Computed values

1. PtBe12 in I4/mmm: r2SCAN+rVV10 theoretical E_gap 0.00 eV
2. NaYO2 in R-3m: DFT-r2SCAN r2SCAN high-frequency relative permittivity 3.35